Calculated properties

NH3 adsorbed on Al/Ru-terminated RuAl(110) was studied in detailed balance with unit sticking on RPBE//rev-vdW-DF2 (remark: the same calculation in rev-vdW-DF2 missed its lab check on binding energies), where its log10 of the desorption rate constant in s⁻¹ (200 °C) equals 9.6, its log10 of the desorption rate constant in s⁻¹ (300 °C) equals 10.5 and its log10 of the desorption rate constant in s⁻¹ (400 °C) equals 11.1. Within LAK on r2SCAN geometries, an In atom (bonded to 5 O; 2.54 Å from the defect) at interstitial H (charge -1; as a hydroxyl; nearest metals Ga at 2.3 Å, Ga at 2.5 Å, In at 2.5 Å, In at 3.2 Å and In at 3.2 Å) in amorphous In-Ga mixed oxide with a molar In-to-Ga ratio of 1:1 (remark: such values missed their lab check, which had only other elements; a learned potential made the glass; metals trap two of the electrons, and in HSE06 such forms are almost never as stable as charge +1; includes a lasting rearrangement of the glass) is found to have a quadrupole coupling C_Q of ¹¹⁵In of 220 MHz. one Pb atom on free-standing monolayer 1H-WS2 with two neighbouring S vacancies in the upper face (where it lands from above) was studied in r2SCAN+rVV10 (remark: this method missed its lab check), where its height above the sheet's mid-plane equals 2.45 Å. Within r2SCAN on r2SCAN+rVV10 geometries, the reaction Se-Se + CH3OH → Se-OCH3 + H-Se of one molecule with one Se-Se bond in GeSe2 in the amorphous state (bond length 2.35 Å at one typical site, Se under attack bonded to 1 Se and 1 Ge, leaving Se to 1 Se and 1 Ge, inclined 97° to the bond) (remark: barely checked against measurements; a learned potential made the glass; probably about 0.2 eV too low, to judge by coupled cluster on molecules; includes a lasting rearrangement of the glass) is found to have a transition-state energy (relative to the free gas and the empty glass) of 2.45 eV. Within PBEsol, the band of the symmetric Hf-O stretch of O bonded to two Al and Hf (mixed with the skeletal bend at Al bonded to six O; symmetric Al-O stretch of O bonded to two Al and Hf; one mode per cell) at the reacting site after the step O-H* + (O)2HfCl2* → (O)3HfCl* + HCl (earlier: HfCl4 binds at O-H and loses Cl as HCl, then the grafted group loses Cl as HCl to another O-H) on α-Al2O3(0001) (hydroxylated, bridging OH: 15.3 nm⁻²) (A_cell = 1.4 nm²) (remark: the product may have lower forms) is found to have a mean length of the stretching bonds of 1.912 Å. atomically adsorbed hydrogen on C-covered Mo3Si(110) (Si-terminated, initial C coverage 8.9 per nm²) (lateral cell area: 1.35 nm²) was studied in r2SCAN+rVV10//rev-vdW-DF2 (remark: the same calculation in rev-vdW-DF2 missed its lab check on clean surfaces; the surface itself rearranges; may include a further rebuilding of the surface), where its formation energy (against H2(g)) equals -0.64 eV and its change in adsorption energy from the clean surface (positive if weaker) equals -0.49 eV. a near-interface Si dangling bond with three O back-bonds at SiO2/Si-strained Si0.75Ge0.25(110) (4.3 Å into the amorphous SiO2 from interface 2, total charge 0, reaction: Si• + H2S → Si-SH + H) was studied in r2SCAN + harmonic transition-state theory (remark: one path at one site in one model; the bonds that change differ from those named; an end point may not be fully relaxed; may include a change elsewhere in the stack; only one step of a longer route, starting from an intermediate; only H's modes are counted, with one too many at the saddle; no tunnelling; not checked against measurements), where its kinetic isotope effect on the reverse rate, hydrogen over deuterium (at 125 °C) equals 0.7 and its kinetic isotope effect on the reverse rate, hydrogen over deuterium (at 400 °C) equals 0.9. The reaction O-SiH(NMe2)2* + Me2NNH2 → O-SiH(NMe2)(NHNMe2)* + HNMe2 (co-reactant's ligand exchange; following O-H* + SiH(NMe2)3 → O-SiH(NMe2)2* + HNMe2; the grafted Si is bonded to one O of the surface) on α-cristobalite SiO2(101) at a hydroxyl coverage of 4.9 nm⁻² (one OH per silanol Si) (lateral cell size 1.63 nm²) was studied in HSE06-D3(BJ)//r2SCAN+rVV10 (remark: r2SCAN+rVV10 missed its lab check on barriers; a higher saddle may lie on the way), where its activation barrier (from the adsorbed state) equals 1.35 eV, its transition-state energy (relative to the separated reactants) equals 0.28 eV and its reverse barrier (from the adsorbed products) equals 0.99 eV. An O atom (bonded to 2 Ga and 1 Zn; to 1 Ga and 2 Zn without the defect; 2.34 Å from the defect) at an O vacancy (charge +2; the missing O was bonded to 2 Ga and 1 Zn; nearest metals Ga at 1.9 Å, Zn at 2.0 Å, Ga at 2.7 Å, Ga at 3.3 Å and Zn at 3.4 Å) in amorphous Ga-Zn mixed oxide with a molar Ga-to-Zn ratio of 1:1 was studied in r2SCAN (remark: such values missed their lab check; a learned potential made the glass), where its quadrupole coupling C_Q of ¹⁷O equals 4.84 MHz and its field-gradient asymmetry η equals 0.87. Within RPBE, adsorbed Sn cluster of size n = 5 on Ir(111) (unreacted with the surface) (remark: the same calculation in r2SCAN+rVV10 missed its lab check) is found to have an energy of the heaped or upright form less the flat-lying form of 1.68 eV. polar orthorhombic ZrO2 (space group 29) with a cation-site Sn fraction of 6.25% ((111) film, -2% biaxial strain, Zr30Sn2O64 SQS cell, single domain, axis 1 = long axis, axis 3 ∥ P (fluorite reference)) was studied in PBEsol (remark: not checked against measurements), where its piezoelectric constant e33 equals -2.19 C/m², its piezoelectric constant e31 equals -1.46 C/m², its piezoelectric constant e32 equals -1.98 C/m², its piezoelectric constant e15 equals -0.19 C/m² and its piezoelectric constant e24 equals 0.73 C/m². An Au substitutional on Si (Au(Si)) in 4H-carborundum (P63mc) (4H polytype, charge 0, spin 3/2, on the hexagonal site of Si, about C3v symmetry, nucleus: Si with 4 C at 1.85 to 1.89 Å, 3.11 Å from the atom with the most spin, mean of 6 alike) was studied in r2SCAN on HSE06 geometries (remark: the isotropic part lacks core polarization), where its isotropic ²⁹Si hyperfine coupling a equals 3.26 MHz and its axial ²⁹Si hyperfine coupling b (A∥ = a + 2b) equals -0.29 MHz. Within PBE0-D3(BJ)//ωB97X-D3(BJ), the gas-phase dissociation CrO2(OEt)2 → CrO(OEt)2 + O (remark: not checked against measurements; the double hybrid and the other functionals disagree) is found to have a bond dissociation energy at 0 K of 4.19 eV. Within ωB97M-V/C-PCM//B3LYP-D4, the Si–Si bond of the Si cluster SiH(SiH3)F–SiH3 oxidized by aqueous CH3C(O)OOH in the presence of HF (stepwise oxidation mechanism, with 3 additional explicit waters, etchant as a preformed complex at 1 M) (remark: this method missed its lab check) is found to have a Gibbs energy of the reactant complex relative to the separated reactants (25 °C) of 29.4 kJ/mol, a Gibbs energy of the intermediate relative to the separated reactants (adduct, 25 °C) of 47.5 kJ/mol, a Gibbs energy of the second transition state relative to the separated reactants (Si-O forms, Si-Si breaks, O-O breaks and 3 H transfers, 25 °C) of 92.4 kJ/mol and a Gibbs energy of the product complex relative to the separated reactants (25 °C) of -510.8 kJ/mol. Within PW6B95-D3(BJ)//ωB97X-D3(BJ), the abstraction reaction Nb(CH3)3Cl2 + NH2 → Nb(CH2)(CH3)2Cl2 + NH3 in the gas phase (remark: the same calculation in ωB97M-V missed its lab check on transition metals' reaction enthalpies; a species has a lower, rearranged form) is found to have a reaction enthalpy at 298 K of -44.7 kJ/mol. Within LAK on r2SCAN geometries, an O atom (of a hydroxyl; neighbours Zn at 2.20 Å (which has 4 O), In at 2.24 Å (6 O), In at 2.26 Å (5 O); H at 0.968 Å; 0.97 Å from the defect) at interstitial H (charge -1; as a hydroxyl; nearest metals In at 2.6 Å, Zn at 2.6 Å, In at 2.7 Å, Ga at 2.8 Å and Ga at 3.0 Å) in amorphous multicomponent oxide with In, Ga and Zn cations in a mole ratio of 3:2:1 (remark: such values missed their lab check; a learned potential made the glass; it may ionize in a larger cell; metals trap two of the electrons, and in HSE06 such forms are almost never as stable as charge +1) is found to have a quadrupole coupling C_Q of ¹⁷O of -7.46 MHz and a field-gradient asymmetry η of 0.37. H2O adsorbed on Ru(10-15) precovered with 1.8 (Cp) per nm² (1.69 nm² cell) was studied in rev-vdW-DF2, where its shortest bond from adsorbate O to surface Ru equals 2.30 Å and its O-H bond length within the adsorbate equals 0.99 Å. platinum dialuminide (PtAl2) (Fm-3m) (CaF2-type, under pure shear stress on (111) along [1-10]) was studied in r2SCAN, where its strain normal to the plane (at 1.4% shear strain) equals 0.0 %, its strain normal to the plane (at 3.5% shear strain) equals -0.1 %, its strain normal to the plane (at 7% shear strain) equals -0.6 % and its strain normal to the plane (at 8.8% shear strain) equals -1.1 %. Within r2SCAN+rVV10//rev-vdW-DF2, ScBr3 on Al/Sc-terminated Al3Sc(111) with 3.4 preadsorbed CH3CH(CH2)CH3 per nm² (lateral cell area: 1.16 nm²) (remark: the same calculation in rev-vdW-DF2 missed its lab check on clean surfaces; the layer rearranges into a higher form than its reference, and a lower one may exist) is found to have an adsorption energy (negative if bound) of -1.65 eV and a change in adsorption energy from the clean surface (positive if weaker) of 1.71 eV. Within HSE06 on r2SCAN geometries, an O atom (bonded to 3 In and 1 Zn; 3.60 Å from the defect) at an O vacancy (charge 0; the missing O was bonded to 2 Ga and 1 Zn; nearest metals Ga at 1.5 Å, Ga at 1.7 Å, Zn at 2.1 Å, Ga at 3.2 Å and In at 3.5 Å) in amorphous multicomponent oxide with In, Ga and Zn cations in a mole ratio of 10:1:1 (remark: such values missed their lab check; a learned potential made the glass; it may ionize in a larger cell) is found to have a quadrupole coupling C_Q of ¹⁷O of -1.49 MHz. A C substitutional on N adjacent to a Li substitutional on Al (C(N)–Li(Al)) in wurtzite aluminium nitride (in the q = -1 charge state) was studied in r2SCAN (remark: such values missed their lab check), where its initial-state N 1s binding-energy shift from the perfect crystal (mean over 3 atoms 2.4 Å from the defect's centre) equals -1.27 eV, its initial-state N 1s binding-energy shift from the perfect crystal (one atom 3.9 Å from the defect's centre, the lower in value of 2 sorts there) equals -0.40 eV and its initial-state N 1s binding-energy shift from the perfect crystal (mean over 3 atoms 3.9 Å from the defect's centre, the higher in value of 2 sorts there) equals -0.13 eV. An O atom (bonded to 4 In at 2.10 to 2.29 Å) in amorphous multicomponent oxide with In, Ga and Zn cations in a mole ratio of 3:1:1 (defect-free, melt-quenched sample 6) was studied in r2SCAN (remark: such values missed their lab check; a learned potential made the glass), where its quadrupole coupling C_Q of ¹⁷O equals 2.27 MHz and its field-gradient asymmetry η equals 0.24. Within LDA, wurtzite ZnO with Ca on 16.7% of the cation sites (stress-free, one quasi-random Zn40Ca8O48 cell, uniform polarization reversal through the layered hexagonal structure) (remark: the same calculation in r2SCAN+rVV10 missed its lab check; real films switch at far lower fields) is found to have an intrinsic coercive field from the path's steepest slope (forward) of 14.3 MV/cm and an intrinsic coercive field from the path's steepest slope (backward) of 14.5 MV/cm. an N dangling bond (backed by two Ga and one Al) with added F near the interface of Si3N4 on the polar faces of Al0.25Ga0.75N (1.0 Å into the Al0.25Ga0.75N from interface 2, the N face, (000-1), of Al0.25Ga0.75N against Si3N4) was studied in r2SCAN (remark: one site in one model; a nearby site is lower; a lower state of another sort isn't counted; the site was built around H, so may be tight; a lower structure may be missing; the passivant doesn't stay bonded at the defect; the defect moves or rebonds away from this site; its depth differs with its charge; not checked against measurements), where its binding energy (positive if bound) relative to a free F atom (Fermi level at the VBM of Al0.25Ga0.75N) equals 2.90 eV. Within r2SCAN+rVV10 on r2SCAN geometries, the recoil ejection of Si from the surface of H-passivated Si(111) (initially one H per top-layer Si) with HCl added at a coverage of 2.6 nm⁻² (kick along the outward normal to the Si atom and not to its ligands, which has 1 Si-Si and 3 Si-Cl bonds to the surface or its ligands and lies 0.82 Å below the highest atom, 1.15 nm² cell at 0 K) (remark: the same calculation in r2SCAN missed its lab check on differences between elements' cohesive energies) is found to have a frozen-atom removal energy (to take neutral Si far away with every atom frozen) of 12.42 eV. Within CCSD(T)//ωB97X-D3(BJ), the gas-phase dissociative ionization e⁻ + InBr3(SMe2) → InBr3 + Me2S⁺ + 2 e⁻ (remark: not checked against measurements) is found to have a thermochemical threshold energy at 0 K of 9.74 eV. Within harmonic transition-state theory on RPBE//rev-vdW-DF2, the reaction Ni(tmeda)Cl2* → Ni(tmeda)Cl* + Cl* on Al/Ni-terminated NiAl(110) precovered with 3.0 CH3CH(CH2)CH3 per nm² (1.64 nm² cell, tmeda: tetramethylethylenediamine) (remark: the barrier may be far too high, as the path may not begin at the reactant's lowest pose; any barrier to entering the layer is left out; may be too fast, as any rise to the separated fragments isn't counted; may be bound too weakly, as this method favours another spin) is found to have a log10 of the reaction probability per collision from the gas (300 °C, if the layer doesn't block it) of -26.9. Si dangling bond back-bonded to two N and one O near the Si4O5N2/Si(001) interface (1.9 Å into the amorphous Si4O5N2 from interface 1, total charge 0, reaction: Si-H + H2S → Si-SH + H2) was studied in r2SCAN+rVV10 + transition-state theory with a kT/h prefactor (remark: one path at one site in one model; an end point may not be fully relaxed; the products have a lower arrangement; not checked against measurements), where its log10 of the zero-point-corrected reverse rate per second (at 125 °C) equals -12.5 and its log10 of the zero-point-corrected reverse rate per second (at 400 °C) equals -1.9. Within HSE06, a Se substitutional on As adjacent to the As vacancy (Se(As)–V(As)) in zinc-blende gallium monoarsenide (μ_tot(q = -1) = 1 μB, μ_tot(q = -2) = 0 μB, q = -1 in a metastable atomic configuration) (remark: one charge is never the lowest (negative U); the same atoms are lower as another defect; it has rearranged away from the named sites) is found to have a mass-weighted displacement ΔQ between the charge states (-1/-2) of 2.58 amu^½ Å and a largest displacement of an atom between the charge states (-1/-2) of 0.21 Å. β-Ga2O3 (space group C2/m) doped with 1.6×10²¹ cm⁻³ As (4.17% substitution on the Ga sublattice) (dopants: neutral and periodic, site neighbors: 6 O, lattice: undoped r2SCAN, site symmetry: m, SOC: off) was studied in LAK on r2SCAN geometries (remark: not checked against measurements; another form is close in energy, and other methods may prefer it), where its shift on doping of the lowest level into which the valence band edge splits equals -0.069 eV, its spectral weight of the lowest level into which the valence band edge splits equals 16 %, its shift on doping of the second-lowest level into which the valence band edge splits equals -0.028 eV and its spectral weight of the second-lowest level into which the valence band edge splits equals 77 %. Within HSE06, O on N's site next to Si on B's site in h-BN (P63/mmc) (at the measured lattice, charge -1, spin 1/2, about C1 symmetry, nucleus: B with 3 N at 1.43 to 1.46 Å, 2.69 Å from the atom with the most spin) (remark: this charge is never the stable one; in a test radical the isotropic part was over 25% off the all-electron value) is found to have a principal ¹¹B hyperfine value (smallest in size) of 10.7 MHz, a principal ¹¹B hyperfine value (middle in size) of 11.5 MHz, a principal ¹¹B hyperfine value (largest in size) of 14.0 MHz and a core-polarization part of the isotropic ¹¹B hyperfine coupling of -0.41 MHz. An O atom (neighbours Ga at 1.83 Å (which has 4 O), Zn at 2.03 Å (4 O), In at 2.17 Å (5 O)) in amorphous InGaZnO4 of low density (4.75 g/cm³) (defect-free, quenched sample 7, 1 eV broadening, energy scale calibrated to ZnO's measured peak) was studied in r2SCAN with a full core hole (remark: such values missed their lab check; a learned potential made the glass), where its onset of the O K-edge absorption (where the cross-section reaches 0.25 Mb) equals 531.79 eV, its centroid of the O K-edge absorption (over 528 to 548 eV) equals 538.47 eV and its peak energy of the O K-edge absorption (the only peak) equals 533.8 eV.